Computed values

According to DFT (r2SCAN), the (0001) surface plane of HoNiAl intermetallic (P-62m) (Ni₂Al₃-terminated, with Ho₃Ni beneath) has an E_vac − EF of 4.36 eV.
At the DFT (r2SCAN) level, the (001) surface plane of copper titanium sulfide (Cu₂TiS₄) (Imma) (Cu-terminated, with 2 S beneath) shows an E_vac − EF of 5.79 eV.
At the DFT (r2SCAN) level, the (001) surface plane of yttrium gold sulfide (Y₆AuS₅) (C2/m) (terminated by a half layer of Y, with 3 S beneath) shows an E_vac − EF of 3.20 eV.
According to DFT (r2SCAN), the (110) surface plane of strontium iron ruthenium oxide (Sr₄Fe₃RuO₁₂) (P4/mmm) (Fe₃RuO₈-terminated, with Sr₄O₄ beneath) has an E_vac − EF of 5.77 eV.
At the DFT (r2SCAN) level, the (010) surface plane of platinum tin telluride (PtSnTe) (Pca2₁) (Te-terminated, with Pt beneath) shows an E_vac − EF of 5.00 eV.
According to DFT (r2SCAN), the (010) surface plane of tantalum niobium boride (TaNbB) (Cmcm) (Nb-terminated, with B beneath) has an E_vac − EF of 3.91 eV.
According to DFT (r2SCAN), the (0001) surface plane of cobalt silicide (Co₃Si) (P6₃/mmc) (Co₃Si-terminated, with Co₃Si beneath) has an E_vac − EF of 4.95 eV.
According to DFT (r2SCAN), the (001) surface plane of titanium gallium carbide (Ti₃GaC) (Cmcm) (TiGa-terminated, with Ti beneath) has an E_vac − EF of 4.12 eV.
According to DFT (r2SCAN), the (110) surface plane of silver copper manganese selenide (AgCu₂MnSe₄) (I-42m) (AgMnSe₂-terminated, with Se beneath) has an E_vac − EF of 5.83 eV.
According to DFT (r2SCAN), the (10-11) surface of C14 ZrAl2 (P63/mmc) (ending in Zr over ZrAl) has an E_vac − EF of 3.46 eV.
At the DFT (r2SCAN) level, the (001) surface plane of barium iridium germanide (BaIrGe₃) (I4mm) (Ba-terminated, with Ge beneath) shows an E_vac − EF of 2.07 eV.
At the DFT (r2SCAN) level, the (10-1) surface plane of strontium calcium yttrium sulfide (SrCa₂YS₄) (P2/m) (SrCaS₂-terminated, with CaYS₂ beneath) shows an E_vac − EF of 1.51 eV.
At the r2SCAN+rVV10 level, the (01-12) surface plane of bismuth telluride (Bi₃Te₄) (R-3m) (Te-terminated, with Te and Bi beneath) shows an E_vac − EF of 4.36 eV.
At the DFT (r2SCAN) level, the (001) surface plane of strontium platinum germanide (SrPtGe₃) (I4mm) (Sr-terminated, with Ge beneath) shows an E_vac − EF of 2.31 eV.
At the DFT (r2SCAN) level, the (0001) surface plane of zirconium lead oxide (Zr₅Pb₃O) (P6₃/mcm) (terminated by a half layer of Zr₂O, with Zr₃Pb₃ beneath) shows an E_vac − EF of 3.31 eV.
According to DFT (r2SCAN), the (11-4) surface plane of Sn₅Zn₂Hg₃Cu₁₀S₂₀ (C2) (Cu₁₀S₁₀-terminated, with Hg₃Zn₂Sn₅S₁₀ beneath) has an E_vac − EF of 5.65 eV.